Simulation summary

According to r2SCAN+rVV10, the reaction O-H* + Hf(NMe2)4 → O-Hf(NMe2)3* + HNMe2 (Hf(NMe2)4 = tetrakis(dimethylamido)hafnium) at a full inhibitor layer of p-toluidine (bound by toluidine + OH* → C7H8N* + H2O; 4.2 per nm²), less one molecule per cell, on amorphous HfO2 with 6.7 OH per nm² (1.19 nm² cell) (remark: not checked against measurements; one patch of a glass that a learned potential made) has a reaction energy from the separated reactants to the separated products of -0.01 eV.